Calculated properties

r2SCAN predicts that an O atom (bonded to 2 In and 1 Ga; 2.99 Å from the defect) at an O vacancy (charge +2; the missing O was bonded to 1 In, 1 Ga and 1 Zn; nearest metals In at 1.9 Å, Zn at 2.0 Å, Ga at 2.5 Å, Ga at 3.1 Å and Ga at 3.3 Å) in a-InGaZnO4 obtained at a quenching rate of 270 K ps⁻¹ (remark: such values missed their lab check; a learned potential made the glass; the sign means little, as η is near 1) has a quadrupole coupling C_Q of ¹⁷O of 4.66 MHz and a field-gradient asymmetry η of 0.99.